At the GGA-PBEsol level, Th3Au4 (R-3) shows a D(E) averaged from about 0.4 eV below to about 0.4 eV above EF of 0.954 states/eV per atom. At the r2SCAN+SOC level, Mo5B2Si (I4/mcm) (-1.2% biaxial strain in the (001) plane) shows a D(E) averaged from about 0.4 eV below to about 0.4 eV above EF of 0.572 states/eV per atom. According to revPBE, W8CoPdSi2 (P422) has a D(E) averaged from about 0.4 eV below to about 0.4 eV above EF of 0.514 states/eV per atom. At the GGA-PBEsol level, hexagonal W3HfC2 (P6_3/mmc) shows a D(E) averaged from about 0.4 eV below to about 0.4 eV above EF of 0.719 states/eV per atom.